Simulation summary

We ran DFT (r2SCAN) on a (001) slab of TaW3B4 (Pm, monoclinic) and found that its surface energy per unit area is 2.89 J m⁻².
When Sb4Se3S3 (Pmc21) is calculated with r2SCAN+rVV10, the B0 is 30 GPa.
When Zr3TaN4 (Pm-3m, cubic) is calculated with DFT (r2SCAN), the mean atomic volume is 11.7 Å3/atom.
We ran G0W0 with spin-orbit coupling on MgCdZnAs2 (P42/nmc) and found that its computed VBM–CBM gap is 0.69 eV.
We ran r2SCAN+rVV10 on HfTe (R-3m, rhombohedral) and found that its net spin moment is 0.00 Bohr magnetons per atom.
When a (110) slab of NiPtSi2 (Pmc21, orthorhombic) (no spin) is calculated with DFT (r2SCAN), the WF is 4.90 eV.
When TlAgCd2As2Se6 (I-42m, tetragonal) is calculated with r2SCAN+rVV10, the net spin moment is 0.00 Bohr magnetons per atom.
We ran DFT (r2SCAN) on the (131) surface of GdAl (Pbcm) and found that its surface energy per unit area is 1.17 J m⁻².
We ran DFT (r2SCAN) on the (0001) surface of Zr5Bi3 (P63/mcm) (remark: on (0001), next to Zr) and found that its r2SCAN activation energy for CH4 dissociation from the gas phase is 0.24 eV, its Ea(CH4* dissociation, r2SCAN) is 0.44 eV, its CH4 dissociation TS energy (r2SCAN) is 0.24 eV and its EFS(CH4 dissociation, adjacent fragments, r²SCAN) is -0.86 eV.
When Li3Ag2Al3Se6Br2 (I-43m, cubic) is calculated with r2SCAN+rVV10, the mean atomic volume is 24.1 Å3/atom.
When the (110) surface of LiBaF3 (Pm-3m) is calculated with DFT (r2SCAN), the ionization energy is 8.36 eV.
When a (021) slab of Li17Zn15N16 (Cmm2, orthorhombic) is calculated with DFT (r2SCAN), the surface energy per unit area is 0.89 J m⁻².